First-principles data

Al-for-Ni substitution at the (011) twin interface in MnP-type NiSi (solute on the roomiest Ni site, 0.66 nm² of boundary per solute atom) was studied in r²SCAN (remark: not checked against measurements), where its E_seg vs. substitutional solute in bulk NiSi (E_seg < 0: segregation favored) equals -0.68 eV. Within r2SCAN+rVV10, Ni substituting for Si at the coincidence interface of Pnma NiSi(010) with two sheets of graphene (1.13 nm² of interface per antisite defect, lattices rotated 12.6° and matched at 4:21 surface cells, imposed graphene strains 2.4% and 1%) (remark: not checked against measurements; an idealized interface, with no sites tried inside the graphene) is found to have an energy of the solute at its most stable segregation site minus that on a substitutional site in bulk NiSi of -1.32 eV.